Ru5Si3 [Pbam], dilute B solute on Si's site | r2SCAN | ΔH_soln (at solute saturation): 0.74 eV | solute misfit volume: -3.4 Å³ per solute atom